Computed values

According to r2SCAN, Fe2Pd4Se3S [No. 8] (remark: doubtful: it includes the strain energy of another functional's geometry) has a ΔH_mix relative to FePd2Se2 (Ibam) and FePd2S2 (Ibam) of 18.19 meV per atom.